When a 2D form of monoclinic YClBr2 (space group C2/m) (3-layer-thick film) is calculated with rVV10, the CBM depth below vacuum is 3.76 eV.